Compound; Case; Method; Remark; Result
bare Si(001) slab with the (2×1) reconstruction; band of the antisymmetric Si-Cl stretch of Cl bonded to Si (2 modes per cell) at the reacting site after the step SiHCl3(g) → SiCl3* + H* (at the two atoms of one dimer (bare Si and bare Si)), cell area 2.4 nm²; r2SCAN+rVV10; the product may have lower forms; "mean length of the stretching bonds 2.048 Å; Cartesian force constant between the bond's two atoms (along the bond) 14.5 eV/Å²"
amorphous SiO2 with 4.1 OH per nm²; "band of the antisymmetric Mo-O stretch of O bonded to Mo and Si (mixed with the Si-O stretch of OH bonded to Si; one mode per cell) at the reacting site after the step O-H* + O-MoCl4* → (O)2MoCl3* + HCl (earlier: MoCl5 binds at O-H and loses Cl as HCl), 1.5 nm² cell"; PBEsol; "one small patch, and a learned potential made the glass; the product may have lower forms"; mean length of the stretching bonds 1.803 Å